Simulation summary

Crystal & Space group & Theory & Formation enthalpy [eV per atom] \\
\hline
Au6InGe2 & C2/m & r2SCAN & 0.0 \\
CaB2C2 & P4/mbm & r2SCAN & -0.4 \\
NdPd2Ge & Pnma & r2SCAN & -0.9 \\
ZrCrGe & P$\bar{6}$2m & r2SCAN & -0.5 \\